Simulation summary

formula & space group & functional & electron effective mass m* [m_e] \\
\hline
CsGeON & Pca2$_1$ & r2SCAN meta-GGA & 0.35 \\